{"compound": "lithium magnesium palladium antimonide LiMgPdSb", "space_group": "F4̄3m", "method": "DFT-PBEsol", "E_f [eV/atom]": -0.60}